Calculated properties

Al1 H1 Li1 O1 [P2/m] by r²SCAN+rVV10 -> net moment 0.00 μB per atom
delafossite LaCuO2 [R-3m] by r²SCAN+U+rVV10 -> net moment 0.00 μB per atom